## kesterite Cu2BeSnSe4
r2SCAN+rVV10 results
volume: 21.3 A^3/atom

## GaGeO3 [#162], iron on the germanium site
r2SCAN, against HSE06's band edges results
donor level below the CBM: 3.24 eV
acceptor energy level EA measured from the top of the valence band: 1.86 eV
deepest defect level measured from the nearest band edge: 1.86 eV
defect PL peak position: 1.27 eV
defect capture barrier Eb (classical): 0.51 eV

## vanadium gallium carbide (V3GaC) [#63], (011) surface plane
r2SCAN results
specific surface energy: 2.49 J m⁻²

## In2HfF6 [P-3m1]
an optimally tuned hybrid with spin-orbit coupling results
computed bandgap energy: 2.49 eV

## calcium tantalum oxide (Ca4Ta2O9) [#165]
HSE06 results
computed minimum direct band gap: 6.28 eV

## Ca5Zn3 intermetallic [#140], (102) surface plane
r2SCAN results
WF: 2.96 eV

## Sm3SbO3 [#12]
HSE06 results
remark: 4f levels left out
computed minimum direct band gap: 1.49 eV

## GdWGe [P4/nmm]
r2SCAN results
magnetic moment per atom: 2.52 μB/atom

## chalcopyrite CuBSe2 [#122]
derived from HSE06, and from the study of doping limits (r2SCAN+rVV10, against HSE06's band edges) results
width of the Fermi-level window between the doping limits: 1.58 eV

## Ge2As2Te5 [P-3m1]
HSE06 results
computed minimum direct band gap: 0.52 eV
computed band gap with SOC: 0.22 eV

## vanadium ruthenium germanide (V2Ru3Ge2) [#160], (11-20) surface plane
r2SCAN results
WF: 4.55 eV

## Sc3SiTe2 [#12]
r2SCAN+rVV10 results
volume: 23.6 A^3/atom

## Y3TlN [Pm-3m]
r2SCAN results
volume: 22.2 A^3/atom

## sodium palladium silicide (Na6PdSi2) [#166], (11-26) surface plane
r2SCAN results
WF: 2.30 eV

## scandium tin telluride (ScSnTe3) [#11]
r2SCAN results
magnetic moment per atom: 0.00 μB/atom

## SbTeSe4 [#10]
PBEsol results
magnetic moment per atom: 0.00 μB/atom

## SrCu4In2 intermetallic [#140]
r2SCAN results
magnetic moment per atom: 0.00 μB/atom

## Fe2O(PO4) [#15]
HSE06 results
computed minimum direct band gap: 0.95 eV
crystallographic density Dx: 4.13 g/cc
energy relative to competing phases: -6 meV atom⁻¹
observed: Fe2O(PO4) (Pnma): density 4.18 g/cm³ (single crystal, direct density measurement)

## calcium gallium sulfide (Ca3Ga2S6) [#166]
r2SCAN+rVV10 results
rigidity modulus: 25 GPa
Young's modulus E: 64 GPa

## iron aluminum silicide (Fe3AlSi2) [#123], carbon at an interstitial site
r2SCAN results
single-atom carbon binding energy in the host: -1.99 eV
ΔV on adding one C atom: 10.1 Å³
M_tot(host cell + one C atom) − M_tot(host cell): 0.00 μB

## Sr8CaAg6 intermetallic [#148]
r2SCAN results
crystallographic density Dx: 4.36 g/cc
E_coh: 2.49 eV atom⁻¹
Fermi-level density of states: 0.646 per eV per atom

## strontium aluminum fluoride (Sr5Al3F19) [#87]
an estimate of Ce³⁺'s light (r2SCAN+U ΔSCF and a learned potential's force constants, scaled to measurement) results
estimated Ce³⁺ 5d→4f emission energy: 4.14 eV

## NbS3-HP [P21/m]
r2SCAN+rVV10 results
computed bandgap energy: 0.00 eV
observed: band gap 0.38 eV (type II, Peierls (CDW) gap 2Δ, below the Peierls transition, resistivity)

## copper aluminum chromium sulfide (CuAlCr4S8) [#216]
r2SCAN results
E_f: -1.07 eV atom⁻¹